| Compound | System | Functional | Remark | A(⁹¹Zr) principal value (smallest in magnitude) [MHz] | ⁹¹Zr hyperfine interaction tensor eigenvalue of second-largest magnitude [MHz] | ⁹¹Zr principal hyperfine coupling constant of largest magnitude [MHz] |
|---|---|---|---|---|---|---|
| baddeleyite (ZrO2) | chlorine–vacancy defect pair (Cl(O)–V(O)), charge -2, spin 1/2, on the O site with 4 Zr at a mean 2.21 Å and the O site with 3 Zr at a mean 2.09 Å, about C1 symmetry, nucleus: Zr with 7 O at 2.05 to 2.40 Å, 5.65 Å from the atom with the most spin | hybrid DFT (HSE06) | hardly checked against measurements for such a metal; much of the isotropic part may be the PAW potential's error; the isotropic part is numerically unsure by about 3 MHz; the orbital term is left out, and may be large; the isotropic part lacks core polarization | -11.8 | -13.8 | -13.9 |